DFT results

Formula & Symmetry & Case & Theory & Remark & Result \\
\hline
Sr₂Ag₃Zn & Fmmm, No. 69 & zinc-site magnesium (MgZn), 1 out of 6 & SOGGA & - & density of states within about 0.4 eV of the Fermi energy 0.516 states/eV per atom \\
Y3Pd3Ag2 & P63/mcm & (10-11) surface, 11.0 Å film & PBEsol & - & work function 3.59 eV \\
NaSrCuF₆ & P312, No. 149 & - & r2SCAN & - & maximum site-projected spin moment 1.242 Bohr magnetons \\
Al16P10SiAs5 & P1 & close pair & LDA & doubtful: it includes the strain energy of another functional's geometry & pair association energy (negative favors association) -0.405 eV \\
Cu₇Sn & Fm3̄m, No. 225 & neutral copper vacancy (VCu) (next to 10 Cu and 2 Sn), tin-rich, 32 atoms/cell & PBEsol & - & formation energy E_f 0.82 eV \\
TaSn₂SSe₅ & Cm, No. 8 & - & r²SCAN+D3(BJ) & - & mean atomic volume 25.2 Å³ per atom \\
(110) CuAl₅ surface & Pmmm, No. 47 & thickness t = 11.2 Å & PBEsol & doubtful & density of states within about 0.2 eV of the Fermi energy 0.418 states/eV per atom \\
LuMn₄Al₈ & C2/m, No. 12 & aluminum-site tin (SnAl) (14-fold site), 1 out of 16 & PBEsol & - & energy of substitution 0.57 eV \\
Ta6GeSe11 & P3 & far pair & LDA & - & density of states within about 0.4 eV of the Fermi energy 0.662 states/eV per atom \\
(010) Rb₂CdO₂ surface & Pbcn, No. 60 & thickness t = 9.5 Å & SCAN & - & E_vac − E_VBM 3.08 eV \\
(112̄0) Cs₅CuBi₂ surface & R3̄m, No. 166 & thickness t = 9.7 Å & r2SCAN & - & E_vac − E_VBM 2.13 eV \\
La₃Ag₃Ga₆AlIn₂ & F222, No. 22 & - & optPBE-vdW & - & mean atomic volume 22.1 Å³ per atom \\
VW3Cr4 & P4/mmm & (110) surface, 6.3 Å film & HSEsol & - & density of states within about 0.2 eV of the Fermi energy 0.729 states/eV per atom \\
CsCl-type TiRu & - & titanium-site manganese (MnTi), 12.5% Mn doping & PBEsol+SOC & - & density of states within about 0.4 eV of the Fermi energy 0.475 states/eV per atom; total spin magnetic moment of the cell 3.725 Bohr magnetons; maximum site-projected spin moment 3.312 Bohr magnetons; largest magnitude of the atomic orbital moment μL 0.054 Bohr magnetons \\
SrWO₄ (strontium tungstate) & P2/c, No. 13 & (010) surface plane, thickness t = 11.6 Å & HSE06 & - & electron affinity (EA) 2.56 eV \\
(100) WTaAs₃ surface & C2/m, No. 12 & thickness t = 11.0 Å & r²SCAN+SOC & - & work function 4.95 eV \\
Ti₂NbAl₉ & I4/mmm, No. 139 & titanium-site vanadium, 1 out of 8 & r2SCAN & - & energy of substitution 0.49 eV \\
(100) Pd₃Se surface & Cmcm, No. 63 & thickness t = 3.8 Å & r2SCAN & - & work function 4.41 eV \\
CaMg₂S₃ & Immm, No. 71 & neutral calcium vacancy (VCa), calculated in a cell of 30 atoms & LDA & doubtful: the moment doesn't fit the electron count, so bands are partly filled on this k-mesh & total spin magnetic moment of the cell 0.610 Bohr magnetons; maximum site-projected spin moment 0.076 Bohr magnetons \\
Li₁₂Bi₃Sb & Imm2, No. 44 & - & SevenNet-l3i5 (machine-learned potential) & - & mean atomic volume 20.9 Å³ per atom \\
CaPtGa & P-6m2 & neutral Ga-on-Ca antisite, 36-atom cell & r²SCAN+SOC & - & density of states within about 0.4 eV of the Fermi energy 0.502 states/eV per atom \\
B2 ruthenium aluminide & Pm3̄m, No. 221 & ruthenium-site yttrium (YRu), 1 out of 16 & r2SCAN & - & a-axis lattice constant 3.016 Å; ⟨dNN⟩ (dopant site, 8-fold coordination) 2.811 Å; relative change in mean atomic volume 3.458 % \\
Sr₂YAgSe₄ & P2/m, No. 10 & neutral antisite yttrium on the silver sublattice (YAg), calculated in a cell of 32 atoms & PBEsol & - & computed largest spacing between adjacent energy levels near the Fermi level 0.606 eV; computed ε(lowest unoccupied) − ε(highest occupied) 0.000 eV \\
W₄S₆TeSe & Pm, No. 6 & - & r²SCAN+rVV10 & doubtful: it includes the strain energy of another functional's geometry & enthalpy of formation -0.78 eV/atom \\